First-principles data

crystal; space group; expt.; functional; result
zinc iron chromium selenide Zn₃FeCr₈Se₁₆; R3m; -; DFT (r2SCAN); "4p orbital population per Se atom (occupied states) 4.8; centroid of the occupied Se 4p PDOS (E_VBM = 0) -3.34 eV"
intermetallic YSc; C2/m; -; DFT (r2SCAN); ρ × λ (worst axis) 74.4 ×10⁻¹⁶ Ω m²
ZrTeS; R3m; -; r2SCAN+rVV10; "real permittivity ε′ at 633 nm 1.3; ε″(633 nm) 9.5"
C₂CuNZr₄; R3̄m; -; DFT (r2SCAN); "principal component of the electric field gradient at the copper site -2.92 ×10²¹ V/m²; EFG asymmetry (Cu) 0.00; magnitude of the Cu quadrupole coupling constant 15.5 MHz; highest-frequency Cu NQR line 7.77 MHz; principal component of the electric field gradient at the carbon site 0.16 ×10²¹ V/m²; EFG asymmetry (C) 0.00"
intermetallic Ti₆VGa; Amm2; -; DFT (r2SCAN); "average volume of titanium atoms by Bader partitioning 15.0 Å3; average volume of vanadium atoms by Bader partitioning 20.9 Å3; average volume of gallium atoms by Bader partitioning 23.7 Å3"
intermetallic Sc₃TiRh₄; P4/mmm; -; DFT (r2SCAN); "optical reflectivity R at 450 nm 37 %; optical reflectivity R at 550 nm 41 %; optical reflectivity R at 633 nm 50 %; optical reflectivity R at 650 nm 52 %"
Rh5Si3; Pbam; -; DFT (r2SCAN); "optical reflectivity R at 450 nm 52 %; optical reflectivity R at 550 nm 57 %; optical reflectivity R at 633 nm 57 %; optical reflectivity R at 650 nm 56 %"
radium neptunium nitride Ra₂NpN₃; Cmme; -; r2SCAN shifted to the HSE06 gap; "n (E ∥ a, λ = 589 nm) 3.47; n (E ∥ b, λ = 589 nm) 2.59; refractive index at 589 nm for light polarized along c 2.34"
β-GeSe₂; -; GeSe2 (phase not stated): refractive index = 2.83 (at 589 nm, middle principal value); r2SCAN+rVV10 shifted to the HSE06 gap; "refractive index at 16° from [001] at a wavelength of 589 nm 2.63; n(589 nm) at 15° from the a axis 2.70; n (E ∥ b, λ = 589 nm) 2.81"
lanthanum iridium palladium germanide La₂IrPd₃Ge₄; P4mm; -; DFT (r2SCAN); "interband ε_2 at 0.5 eV 78; interband ε_2 at 0.75 eV 60; interband ε_2 at 1 eV 33; interband ε_2 at 1.25 eV 24; interband ε_2 at 1.5 eV 17; interband ε_2 at 2 eV 9.3"
cesium copper indium chloride CsCuInCl₆; C2; -; hybrid DFT (HSE06); calculated minimum direct band gap 3.17 eV
intermetallic BaPdCuGa₂; P4/nmm; -; DFT (r2SCAN); "minimum copper–gallium bond distance d_min 2.52 Å; minimum palladium–gallium bond distance d_min 2.52 Å; minimum barium–copper bond distance d_min 3.43 Å"